Computed values

- hydroxylated (-111) face of monoclinic-phase HfO₂ bearing 2.3 terminal and 2.3 bridging OH groups per square nanometer, surface Hf atom (bonded to 6 O, and to Cl of the adsorbate; 1.6 Å below the adsorbate-free surface's top heavy atom) beside intact adsorbed MoO2Cl2, θ = 0.76 nm⁻²: r2SCAN+rVV10 minimum Hf–O bond length 2.00 Å, longest Hf–O bond length 2.27 Å, interatomic distance of the Hf-Cl bond (substrate to adsorbate) 2.63 Å